| Crystal | Case | Functional | Remark | net spin moment, q = 0 [Bohr magnetons] |
|---|---|---|---|---|
| O vacancy with added NH near the interface of nitrided SiO2 on the polar faces of 4H-SiC | 0.9 Å past interface 1 into nitrided amorphous SiO2 on the 4H-SiC(0001) Si face | HSE06 hybrid DFT | one site in one model; the passivant doesn't stay bonded at the defect | 0.00 |